DFT results

With HSE06 on r²SCAN+rVV10 geometries, we obtain for a 5-layer stack of WS2 in AbA CaC AbA CaC AcA stacking (sites lettered from the bottom, anions in capitals) (remark: not checked against measurements) a CBM energy at the K point referenced to the top-surface vacuum level of -3.804 eV, a fraction of the CBM probability density in layer 1 from the bottom of 0.00 %, a fraction of the CBM probability density in layer 2 from the bottom of 50 %, a fraction of the CBM probability density in layer 3 from the bottom of 0.00 %, a fraction of the CBM probability density in layer 4 from the bottom of 50 % and a fraction of the CBM probability density in layer 5 from the bottom of 0.00 %.